Computed values

Crystal, Space group, Method, Mean phonon frequency ⟨ω⟩ for Ga atoms [1/cm], Mean phonon frequency ⟨ω⟩ for Al atoms [1/cm], Mean phonon frequency ⟨ω⟩ for O atoms [1/cm]
Ga3AlO6, R-3, r2SCAN meta-GGA, 241, 411, 501